Within BSE on r2SCAN, monoclinic Ti2Tl2O5 in No. 12 (element: O, site: O3) is found to have a Bethe-Salpeter exciton binding energy Eb of the first O 1s absorption peak of -0.1 eV and a linear dichroism at the O 1s absorption edge of 2.28 Mb.
Sc3AlO6 in R-3 (element: O, site: O2) was studied in BSE on r2SCAN, where its Bethe-Salpeter exciton binding energy Eb of the first O 1s absorption peak equals 1.2 eV and its linear dichroism at the O 1s absorption edge equals 0.69 Mb.
Within BSE on r2SCAN, Y2O2(O2) in C2/m (element: O, site: O2) is found to have a Bethe-Salpeter exciton binding energy Eb of the first O 1s absorption peak of 4.5 eV and a linear dichroism at the O 1s absorption edge of 16.13 Mb.
Within BSE on r2SCAN, orthorhombic Ga3YSrO7 in No. 35 (element: O, site: O1) is found to have a Bethe-Salpeter exciton binding energy Eb of the first O 1s absorption peak of -0.1 eV and a linear dichroism at the O 1s absorption edge of 1.67 Mb.
Within BSE on r2SCAN, orthorhombic CdBaO2 in No. 62 (element: O, site: O2) is found to have a Bethe-Salpeter exciton binding energy Eb of the first O 1s absorption peak of -1.6 eV and a linear dichroism at the O 1s absorption edge of 1.57 Mb.